Calculated properties

compound	space group	functional	result
Ru3Al2Sn	P4/mmm	r²SCAN	interband ε2 (0.5 eV) 15; interband ε2 (0.75 eV) 6.2; interband ε2 (1 eV) 3.5; interband ε2 (1.25 eV) 2.4; interband ε2 (1.5 eV) 2.9; interband ε2 (2 eV) 7.1
Li2Sr5Cl12	C2/m	r²SCAN+rVV10	energy of formation -2.7 eV per atom
La2Mg2Zn15	R-3m	r²SCAN	interband ε2 (3 eV) 13; interband ε2 (5 eV) 5.4
Sc2CuGe2	P4/mbm	r²SCAN	nearest neighbours (Ge–Ge) 2.50 Å; nearest neighbours (Cu–Ge) 2.55 Å; nearest neighbours (Sc–Ge) 2.71 Å
Cs3Ge2Br7	I4/mmm	r²SCAN+rVV10	energy above hull 9 meV/atom; cohesive energy 3.10 eV/atom; density 4.25 g/cm³
Rb2Bi2USe6	C2/m	r²SCAN+rVV10	sizes of spin moments (with spin-orbit coupling, U) 1.85 μB
Rb2TcF6	P-3m1	r²SCAN	mean Bader charge (Rb) 0.93 e; mean Bader charge (Tc) 2.39 e; mean Bader charge (F) -0.71 e
Ta2Se9	C2/c	r²SCAN+rVV10	distance to the next valence band 0.02 eV